Calculated properties

MgSi2 (R-3m, #166), +0.8% uniaxial deformation along [0001] / r2SCAN meta-GGA / near-Fermi-level density of states (DOS, window half-width ≈ 0.2 eV) 0.241 states/eV per atom / average Fermi velocity 7.774 10⁵ m/s
GeHf2C2Sn (P3m1) / DFT (PBE) / near-Fermi-level density of states (DOS, window half-width ≈ 0.2 eV) 0.307 states/eV per atom
Al5NiTi2 (P2, #3), at a pressure of 16 GPa / DFT-LDA / near-Fermi-level density of states (DOS, window half-width ≈ 0.2 eV) 0.556 states/eV per atom
AuGaSeTe (R3m, #160) / r2SCAN+D3(BJ) / near-Fermi-level density of states (DOS, window half-width ≈ 0.2 eV) 0.612 states/eV per atom / average Fermi velocity 4.760 10⁵ m/s
Co5Pd3 (P-6m2) / PW91 / near-Fermi-level density of states (DOS, window half-width ≈ 0.2 eV) 1.055 states/eV per atom / spin polarisation near the Fermi level -58.60 % / largest local magnetic moment (spin contribution) 1.849 μ_B
CCaCo2O (Fmmm, #69), at a pressure of 8 GPa / vdW-DF-cx / near-Fermi-level density of states (DOS, window half-width ≈ 0.2 eV) 0.487 states/eV per atom
Ba2CoFeO6 (Fm-3m, #225) / DFT-LDA / near-Fermi-level density of states (DOS, window half-width ≈ 0.2 eV) 0.478 states/eV per atom / spin polarisation near the Fermi level -58.93 % / largest local magnetic moment (spin contribution) 2.550 μ_B
AuCoGe2La (I-4m2, #119) / DFT (PBEsol) / near-Fermi-level density of states (DOS, window half-width ≈ 0.2 eV) 0.611 states/eV per atom / spin polarisation near the Fermi level -40.40 % / largest local magnetic moment (spin contribution) 1.246 μ_B
Ag2F5Li3 (I4/mmm, #139), at a pressure of 6 GPa / r2SCAN meta-GGA (remark: doubtful) / near-Fermi-level density of states (DOS, window half-width ≈ 0.2 eV) 0.174 states/eV per atom
TaW (Cmmm), -1.2% biaxial strain in the (001) plane / LAK / near-Fermi-level density of states (DOS, window half-width ≈ 0.2 eV) 0.787 states/eV per atom / average Fermi velocity 5.966 10⁵ m/s / strain energy 4.332 meV per atom / mean in-plane normal stress in the tension-positive convention -2.977 GPa
Al2CoNb (I-4m2, #119) / r2SCAN meta-GGA / near-Fermi-level density of states (DOS, window half-width ≈ 0.2 eV) 0.693 states/eV per atom / average Fermi velocity 2.875 10⁵ m/s
C3GeSi3Sn (Pm, #6), biaxial ε_∥ = -0.8%, (010) plane / DFT-LDA / near-Fermi-level density of states (DOS, window half-width ≈ 0.2 eV) 0.088 states/eV per atom / strain energy 1.742 meV per atom / mean in-plane normal stress in the tension-positive convention -2.591 GPa
Co2IrRh (Cm, #8), +1% uniaxial deformation along [010] / DFT (PBEsol) / near-Fermi-level density of states (DOS, window half-width ≈ 0.2 eV) 1.439 states/eV per atom / average Fermi velocity 3.054 10⁵ m/s / spin polarisation near the Fermi level -5.54 % / largest local magnetic moment (spin contribution) 1.222 μ_B / strain energy 1.451 meV per atom / applied uniaxial stress (σ > 0 for tension) 3.913 GPa
zinc-blende gallium bismuthide / SCAN (remark: doubtful) / near-Fermi-level density of states (DOS, window half-width ≈ 0.2 eV) 0.107 states/eV per atom
TaNbRu2 (P4/mmm), +2.25% biaxial strain in the (001) plane, other dimensions held / DFT (PBE) / near-Fermi-level density of states (DOS, window half-width ≈ 0.2 eV) 0.915 states/eV per atom
Nb (Im-3m), +1.5% biaxial strain in the (001) plane / WC / near-Fermi-level density of states (DOS, window half-width ≈ 0.2 eV) 1.496 states/eV per atom / average Fermi velocity 5.574 10⁵ m/s